First-principles data

| formula | system | theory | remark | energy with respect to the bulk monoclinic (P21/c) phase and isolated H2O at 0 K [meV per cation] | energy relative to the most stable structure found for this film [meV per cation] |
|---|---|---|---|---|---|
| a free-standing (110) film of 6 cation layers cut from tetragonal (P42/nmc) Hf0.5Zr0.5O2 | indexed on a 3.6 × 3.6 × 5.2 Å cell, Hf and Zr in alternate planes, with 2 H2O taken up on each face per 26 Å² cell | r²SCAN+rVV10 | not checked against measurements; it may have no barrier to the lower form; only metastable | 29.9 | 5 |